Simulation summary

DFT (r2SCAN) predicts that O_i in amorphous InGaZnO4 with a low mass density of 4.75 g/cm³ (charge 0, as a peroxide ion, with O bonded to In at 2.17 Å, In at 2.25 Å, and O bonded to Zn at 2.09 Å, In at 2.16 Å) (remark: a learned potential made the glass) has an O–O bond distance of 1.479 Å, a highest harmonic vibrational frequency of the defect atoms (host fixed) of 883 cm⁻¹ and an average net Bader charge on that O of -0.70 e.